Calculated properties

r2SCAN gives LaCu9Zn3 (space group C2/m) a color coordinate L* of 85, a CIELAB a* of 5, a yellowness (b*) of 8 and a metric chroma C*$_{ab}$ of 9.